1. Ag1 In2 Li1 Te4 (I-4, no. 82): r2SCAN+rVV10 E_form -0.54 eV atom⁻¹
2. Rb2BrCl5 (Pmc21): r2SCAN+rVV10 E_form -1.30 eV atom⁻¹
3. ordered Mg0.75Zn2.25As2 (I212121, no. 24), spin-restricted: r2SCAN+rVV10 E_form -0.34 eV atom⁻¹
4. Al1 Mo2 Tc3 W1 (P4/mmm, no. 123): r2SCAN E_form -0.19 eV atom⁻¹